* orthorhombic IrSnCuS4 (space group No. 74), free holes: HSE06 with spin–orbit coupling thermopower at 600 K for a doping level of 1e+18 cm⁻³ 675 uV/K, thermopower at 600 K for a doping level of 1e+19 cm⁻³ 477 uV/K, thermopower at 600 K for a doping level of 1e+20 cm⁻³ 282 uV/K, thermopower at 600 K for a doping level of 1e+21 cm⁻³ 111 uV/K
* orthorhombic MoYN3 (space group No. 40), T/K = 600: DFT-r2SCAN cubic-to-harmonic force ratio in percent at classical thermal displacements 18, Γ_4ph as a percentage of Γ_total for heat-carrying phonons 9, coherences' conductivity κ_C as a percentage of total lattice thermal conductivity 15
* Ni20Ga3B6 (space group Fm-3m): DFT-r2SCAN average linear thermal expansivity at room temperature 10.1 10⁻⁶/K, average linear thermal expansion coefficient between 300 and 1000 K 11.3 10⁻⁶/K, fully quasi-harmonic thermal expansion coefficient at room temperature 10.6 10⁻⁶/K, electronic component α_e of the coefficient of thermal expansion 0.1 10⁻⁶/K, average Gruneisen parameter at room temperature 1.89, isochoric temperature derivative of pressure at room temperature 7.0 MPa/K
* Ba3NiO4 (space group R-3): r²SCAN+U combined compliance S11 + S12 (0 K) 6.68 1/TPa, S13 at 0 K -3.26 1/TPa, S33 at 0 K 13.2 1/TPa